First-principles data

When Mn on Si's site in diamond cubic Si in Fd-3m (in its lowest form at each charge) is calculated with hybrid DFT (HSE06) (remark: it may have changed its form), the ε(0/-1) − E_VBM for the lowest-energy orientation under [110] uniaxial stress at -1% strain is 0.532 eV and the ε(0/-1) − E_VBM for the lowest-energy orientation under [110] uniaxial stress at +1% strain is 0.609 eV. We ran hybrid DFT (HSE06) on nitrogen incorporated in place of oxygen in an amorphous InGaZnO₄ network quenched at 270 kelvin per picosecond (on O site, pre-defect bond distances 1.89 Å to Ga and 2.04/2.04/2.10 Å to Zn) (remark: a learned potential made the glass; not checked against measurements, and a related check on crystals missed; the RPA puts such levels lower in energy; one site in one model; may include the glass's own relaxation) and found that its (+/−) charge transition level below the CBM is 0.67 eV. When a free-standing (110) film of 5 cation layers cut from polar orthorhombic (Pmn21) HfO2 (indexed on a 3.4 × 5.1 × 3.8 Å cell, with 4 H2O taken up on each face per 47 Å² cell) is calculated with r²SCAN+rVV10 (remark: not checked against measurements), the energy with respect to the bulk monoclinic (P21/c) phase and isolated H₂O at 0 K is 7.4 meV per cation and the energy of the parent bulk crystal relative to the bulk monoclinic (P21/c) phase is 109.9 meV per cation. When (benzene)(1,3-cyclohexadiene)ruthenium adsorbed on amorphous SiO2 with 2.1 OSiMe3 and 2.1 OH per nm² (coverage 0.69 per nm², intact) is calculated with ωB97M-V//r²SCAN+rVV10 (remark: not checked against measurements; one small patch, and a learned potential made the glass; the surface is metastable, as it has a lower form), the adsorption energy (negative if bound) is -0.91 eV. When a Cl atom (in Cl3W; bonded to W) of the adsorbed product of the step WCl4* → WCl3* + Cl* (earlier: WCl5 dissociates at its bond to Cl) on clean (0001) surface of ruthenium (adsorbed at an areal density of 0.99/nm²) is calculated with PBEsol ΔSCF on r²SCAN+rVV10 geometries (remark: not checked against measurements; the product may have lower forms), the Cl 2p3/2 binding energy shift relative to Cl bonded to H in gas-phase HCl (work function of the adsorbate-free surface added) is -4.23 eV. We ran HSE06 on r²SCAN geometries on an H atom (of a hydroxyl; nearest O at 0.993 and 1.78 Å; its O has Zn at 1.92 Å (which has 4 O), Zn at 2.03 Å (4 O), Zn at 2.14 Å (4 O)) at interstitial H (charge -1; as a hydroxyl; nearest metals Zn at 2.4 Å, Zn at 2.4 Å, Zn at 2.6 Å, Zn at 2.6 Å and Zn at 2.7 Å) in amorphous Ga-Zn oxide (Ga:Zn = 1:5) (remark: such values missed their lab check, which had only other elements; a learned potential made the glass; metals trap two of the electrons, and in HSE06 such forms are almost never as stable as charge +1; includes a lasting rearrangement of the glass) and found that its ²H quadrupole coupling constant C_Q is 0.212 MHz and its asymmetry η_Q of the quadrupole coupling tensor is 0.07. We ran PBE0-D3(BJ)//ωB97X-D3(BJ) on the reactant complex of the gas-phase protolysis WF6 + (CH3)2NNH2 → W(CH3N(CH3)NH)F5 + HF (singlet) (remark: not checked against measurements) and found that its H(298 K) − ΣH(free reactants, 298 K) is -41.9 kJ/mol. When the reaction MoOI4* → MoOI3* + I* on Mo(321) is calculated with optB88-vdW//rev-vdW-DF2 (remark: the same calculation in rev-vdW-DF2 missed its lab check), the E_a from the adsorbed reactant is 0.38 eV and the E_TS relative to the gas-phase reactant is -7.84 eV.